{"compound": "reactant complex of the gas-phase abstraction Cu(Me-amd) + NH2 → Cu(CH3NC(CH3)NCH2) + NH3", "system": "doublet; Me-amd: N,N'-dimethylacetamidinate", "method": "PW6B95-D3(BJ)//ωB97X-D3(BJ)", "remark": "not checked against measurements", "enthalpy at 298 K relative to the separated reactants [kJ/mol]": -235.3}